Computed values

DFT-PBEsol gives intermetallic ZrAgSn (No. 186) a room-temperature resistivity of 62.3 μΩ-cm.
hybrid DFT (HSE06) predicts that ScIn2Cl4F (P4/mmm) has a calculated direct gap Eg^dir of 2.61 eV.